Calculated properties

We ran r2SCAN+rVV10 on H-saturated 4H-SiC(0001) (one H on each topmost Si) after 6.1 HCl/nm² of adsorption (0.98 nm^2 surface supercell) (remark: a rebuilt layer, which a real surface needn't reach; on the hexagonally stacked one of this polytype's two terraces) and found that its mean Bader charge (added H bonded to 1 Si) is -0.71 e and its mean H-Si bond length (added H bonded to 1 Si) is 1.474 Å. When initially bare anatase TiO2(001), after adsorbing 10.9 HBr per nm² (1.28 nm² cell) is calculated with r2SCAN+rVV10 (remark: a lower structure may exist; a rebuilt layer, which a real surface needn't reach; the starting surface has a lower form), the mean Bader charge (added Br bonded to 1 Ti) is -0.55 e and the mean Br-Ti bond length (added Br bonded to 1 Ti) is 2.434 Å.